Computed values

compound, space group, observed, functional, net spin moment [μ_B/atom]
MgPb₅, P4/mcc, -, r²SCAN, 0.00
BaTh₂P₂, I4/mmm, -, r²SCAN, 0.00
AlHTe, I4̄, -, r²SCAN, 0.00
Eu3SiO5, I4/mcm, Eu3SiO5 (P4/ncc): saturation moment per atom = 2.23 μB (0 K), r²SCAN, 2.33
Nb₃Ni₄IrPt₂, C2/m, -, r²SCAN, 0.00
NaCuF₅, P2₁, -, r²SCAN, 0.00
YAcS₃, Cmcm, -, r²SCAN, 0.00
Ca₂AsI, R3̄m, -, GGA-PBE, 0.00